With PBEsol, we obtain for AlB2-type yttrium diboride a near-Fermi-level density of states (DOS, window half-width ≈ 0.2 eV) of 0.326 states/eV per atom and a ⟨v_F⟩ of 6.103 10⁵ m/s.
Calculations on the (100) surface of WAs2 in C2/m (4.0 Å film) with PBEsol yield a near-Fermi-level density of states (DOS, window half-width ≈ 0.2 eV) of 0.621 states/eV per atom.
Calculations on a tetragonal GePb₂(100) slab in I4̄m2, tetragonal (t_film = 7.0 Å) with PW91 yield a near-Fermi-level density of states (DOS, window half-width ≈ 0.2 eV) of 0.258 states/eV per atom.
With PBE, we obtain for hexagonal HfScSi in P6₃/mmc, hexagonal a near-Fermi-level density of states (DOS, window half-width ≈ 0.2 eV) of 0.954 states/eV per atom.
Calculations on a Heusler Au₂InSc(110) slab (t_film = 7.1 Å) with PBEsol (remark: doubtful) yield a near-Fermi-level density of states (DOS, window half-width ≈ 0.2 eV) of 0.640 states/eV per atom.
Calculations on a body-centered cubic tantalum(110) slab (t_film = 11.6 Å) with PBEsol yield a near-Fermi-level density of states (DOS, window half-width ≈ 0.2 eV) of 1.327 states/eV per atom.
Calculations on tetragonal Ni₂Sc₂Sn in P4/mbm, tetragonal with PBE yield a near-Fermi-level density of states (DOS, window half-width ≈ 0.2 eV) of 0.669 states/eV per atom.
Calculations on the (10-10) surface of Co2NiSi6 in P-3m1 (9.7 Å film) with LDA yield a near-Fermi-level density of states (DOS, window half-width ≈ 0.2 eV) of 0.423 states/eV per atom.